| Compound | Space group | Theory | Total magnetic moment per atom [μB per atom] |
|---|---|---|---|
| Zn₂Sr₃Li₂P₄ | No. 164 | r2SCANh | 0.00 |